PET-OMat-S (machine-learned potential) run on Al2 Ga1 Rh1 Sc3 Sn2 (Amm2, No. 38) finished: ΔH_f = -0.69 eV atom⁻¹
BEEF-vdW run on Ni2AuSn4 (R-3m), (11-20) surface, 4.2 Å film (remark: doubtful: it includes the strain energy of another functional's geometry) finished: γ_surf = 0.72 J/m^2